Calculated properties

rhombohedral CsPrS2 (R-3m) by r2SCAN+rVV10 -> formation enthalpy -2.1 eV/atom
monoclinic Zn2Mn2GeO8 (C2/m) by r2SCAN meta-GGA -> formation enthalpy -1.9 eV/atom
trigonal ZnAl4P4S (P3m1) by HSE06 hybrid DFT -> formation enthalpy -0.8 eV/atom
rhombohedral Ca5Pb3Zr8O24 (R3) by r2SCAN meta-GGA -> formation enthalpy -3.2 eV/atom
NaPt2S3 (P-3m1) by optB86b-vdW -> formation enthalpy -0.6 eV/atom
trigonal Ta5NbC3 (P31m) by r2SCAN meta-GGA -> formation enthalpy -0.7 eV/atom
andalusite (Al2SiO5) by HSE06 hybrid DFT -> formation enthalpy -3.1 eV/atom; vs experiment: formation enthalpy -3.3558 eV/atom (andalusite, 298 K)
rhombohedral Ca3N (R-3c) by r2SCAN meta-GGA -> formation enthalpy -0.5 eV/atom
NaGaI4 (I-4) by HSE06 hybrid DFT -> formation enthalpy -0.9 eV/atom
hexagonal NaPd3Pb5 (P6/mmm) by r2SCAN meta-GGA -> formation enthalpy -0.2 eV/atom
orthorhombic CdAsP (Pna2_1) by r2SCAN+rVV10 -> formation enthalpy -0.1 eV/atom
triclinic HgGaSi5As3 (P1) by r2SCAN+rVV10 -> formation enthalpy -0.1 eV/atom
cubic NbMoGa8 (Pm-3m) by r2SCAN meta-GGA -> formation enthalpy -0.1 eV/atom
SrPtO2 (Pmmm) by r2SCAN meta-GGA -> formation enthalpy -1.7 eV/atom
orthorhombic germanium diselenide (Ibam) by HSE06+D3 -> formation enthalpy -0.3 eV/atom; vs experiment: GeSe2 (phase not stated): formation enthalpy -90 kJ/mol (298 K)
Ti3TcO (P4/nmm) by DFT (PBEsol) -> formation enthalpy -1.3 eV/atom
rhombohedral MgSi(BO3)F3 (R3) by r2SCAN+rVV10 -> formation enthalpy -3.2 eV/atom
monoclinic K3SrScTi3O10 (Pm) by r2SCAN meta-GGA -> formation enthalpy -3.0 eV/atom
monoclinic CaGe3Se4 (Cm) by B3LYP -> formation enthalpy -0.7 eV/atom
orthorhombic Ta2WCN2 (Amm2) by r2SCAN meta-GGA -> formation enthalpy -0.9 eV/atom
Ag2ZnTiSe4 (I-42m) by r2SCAN meta-GGA -> formation enthalpy -0.7 eV/atom
tetragonal Cs2HgSnTe4 (I-42m) by r2SCAN+rVV10 -> formation enthalpy -0.7 eV/atom
BiCuOSe (P4/nmm) by r2SCAN meta-GGA -> formation enthalpy -0.7 eV/atom
hexagonal Ba4Ru2O9 (P6_3/mmc) by r2SCAN meta-GGA -> formation enthalpy -2.3 eV/atom